DFT results

r2SCAN predicts that an In atom (bonded to 5 O; 3.25 Å from the defect) at an O vacancy holding two H (charge 0; as two H on metals; the missing O was bonded to 2 Ga and 2 Zn; nearest metals Ga at 1.8 Å, Zn at 2.1 Å, Ga at 2.7 Å, Zn at 2.7 Å and Zn at 3.6 Å) in low-density a-InGaZnO4 model with ρ = 5.24 g·cm⁻³ (remark: not checked against measurements; a learned potential made the glass; includes a lasting rearrangement of the glass; with the core hole its sign may differ) has an initial-state In 1s binding-energy shift (relative to its element's mean in the defect-free film) of -0.30 eV and an initial-state In 1s binding-energy shift (relative to the same atom without the defect) of 0.11 eV.